[DFT (r2SCAN)] tetragonal Cs3PtO4 (#139): energy offset ΔE to the next same-spin valence band = 0.14 eV
[r²SCAN+U] tetragonal CaCoCmO4 (#107): energy offset ΔE to the next same-spin valence band = 0.00 eV
[DFT (r2SCAN)] double perovskite Ba2TmRuO6: energy offset ΔE to the next same-spin valence band = 0.28 eV
[DFT (r2SCAN)] tetragonal Fr2BaAm2O7 (#139): energy offset ΔE to the next same-spin valence band = 0.00 eV
[DFT (r2SCAN)] triclinic Na6(AsF6)F6 (#2): energy offset ΔE to the next same-spin valence band = 0.12 eV, energy separation between the spin-up and spin-down valence-band maxima = 0.04 eV
[r²SCAN+U+rVV10] KMnBr4 (P-1): energy offset ΔE to the next same-spin valence band = 0.06 eV
[r²SCAN+U] BaV2O5 (Pmmn): energy offset ΔE to the next same-spin valence band = 0.00 eV
[DFT (r2SCAN)] tetragonal Sr2TcO4 (#139): energy offset ΔE to the next same-spin valence band = 0.41 eV
[r²SCAN+U] triclinic KMnMo2O8 (#2): energy offset ΔE to the next same-spin valence band = 0.96 eV
[r²SCAN+U] tetragonal Cs2UTeI5 (#107): energy offset ΔE to the next same-spin valence band = 0.00 eV
[DFT (r2SCAN)] monoclinic K2NaNpF6 (#14): energy offset ΔE to the next same-spin valence band = 0.00 eV
[r²SCAN+U] rhombohedral Bi2NiAlO6 (#146): energy offset ΔE to the next same-spin valence band = 0.02 eV
[r²SCAN+rVV10] triclinic RbNpH2Cl8 (#2): energy offset ΔE to the next same-spin valence band = 0.35 eV
[r²SCAN+rVV10] monoclinic C8H9F8N4NiP (#15): energy offset ΔE to the next same-spin valence band = 0.00 eV
[r²SCAN+U] Pu2TiF8 (C2/m): energy offset ΔE to the next same-spin valence band = 0.67 eV
[DFT (r2SCAN)] Li4PuO4 (C2/m): energy offset ΔE to the next same-spin valence band = 0.12 eV
[r²SCAN+U] orthorhombic Li3MoO4 (#59): energy offset ΔE to the next same-spin valence band = 0.02 eV
[DFT (r2SCAN)] CuCrTiS4 (Cm): energy offset ΔE to the next same-spin valence band = 0.12 eV
[r²SCAN+U] monoclinic Na4MnTeO6 (#5): energy offset ΔE to the next same-spin valence band = 0.00 eV
[r²SCAN+rVV10] monoclinic K2MnZr2Te6 (#12): energy offset ΔE to the next same-spin valence band = 0.00 eV
[DFT (r2SCAN)] RaCoCm2S5 (I4/mcm): energy offset ΔE to the next same-spin valence band = 0.15 eV
[r²SCAN+U] YTiO3 (Cc): energy offset ΔE to the next same-spin valence band = 0.42 eV
[DFT (r2SCAN)] rhombohedral Ba4TiRu3O12 (#166): energy offset ΔE to the next same-spin valence band = 0.06 eV
[r²SCAN+U] tetragonal Rb2UI5Cl (#107): energy offset ΔE to the next same-spin valence band = 0.00 eV
[r²SCAN+rVV10] monoclinic Fr3NpCl6 (#12): energy offset ΔE to the next same-spin valence band = 0.13 eV
[DFT (r2SCAN)] orthorhombic YBiRu2O7 (#74): energy offset ΔE to the next same-spin valence band = 0.00 eV
[DFT (r2SCAN)] tetragonal Ag2RuF6 (#128): energy offset ΔE to the next same-spin valence band = 0.57 eV
[DFT (r2SCAN)] tetragonal Na2MnGaS4 (#82): energy offset ΔE to the next same-spin valence band = 0.08 eV
[r²SCAN+U] rhombohedral V3MoO6 (#146): energy offset ΔE to the next same-spin valence band = 0.00 eV
[r²SCAN+rVV10] rhombohedral Tl4Ce3NpS8 (#166): energy offset ΔE to the next same-spin valence band = 0.00 eV, energy separation between the spin-up and spin-down valence-band maxima = 0.43 eV
[DFT (r2SCAN)] orthorhombic AgCrHfS4 (#74): energy offset ΔE to the next same-spin valence band = 0.00 eV
[r²SCAN+U] Fr2WF6 (I4/mmm): energy offset ΔE to the next same-spin valence band = 0.00 eV